DFT results

[LC-ωPBE-D3(BJ)/SMD//B3LYP-D4] bond-breaking attack by aqueous F⁻, with NH4⁺ present, on the Si–O bond of the low-k SiOCH model cluster Si(CH3)2(OH)–OSiH3, 3 further explicit waters, etchant at 1 mol/L, its parts already together, associative path (remark: this method missed its lab check; the change with temperature is unreliable): log10 of the per-bond transition state theory rate in s⁻¹ at 80 °C with 1 M preformed etchant complex = -0.8
[DFT (r2SCAN)] amorphous In-Ga-Zn-O (In:Ga:Zn = 3:2:1), In atom (bonded to 4 O; 3.83 Å from the defect) at interstitial H (charge -1; as a hydroxyl; nearest metals Ga at 2.3 Å, Ga at 2.6 Å, Zn at 2.6 Å, Ga at 2.7 Å and In at 2.9 Å) (remark: such values missed their lab check, which had only other elements; a learned potential made the glass; it may ionize in a larger cell; metals trap two of the electrons, and in HSE06 such forms are almost never as stable as charge +1): C_Q (e²qQ/h) of ¹¹⁵In = -180 MHz, η (EFG) = 0.09
[B2GP-PLYP-D3(BJ)//ωB97X-D3(BJ)] gas-phase dissociative ionization e⁻ + CrO2(OiPr)2 → CrO2(OiPr) + OiPr⁺ (rearranged) + 2 e⁻ (remark: not checked against measurements; the double hybrid and the other functionals disagree; spin-contaminated): 0 K thermochemical threshold energy = 11.58 eV
[r2SCAN+rVV10] (10-10) surface of GaN, capped with one NH2 per top-layer Ga and one H per top-layer N, after uptake of 1.0 HF per nm², 0.99 nm² cell (remark: from a provisional projection): mean ICOHP per F–Ga bond, added F with 1 Ga neighbours = -6.39 eV, ICOBI bond index of the F–Ga bonds, averaged over added F with Ga coordination number 1 = 0.57